crystal	space group	theory	calculated band-gap energy [eV]
BaCdTiSe4	P21/m	hybrid DFT (HSE06)	2.28
CGe4Si7	P3m1	hybrid DFT (HSE06)	0.00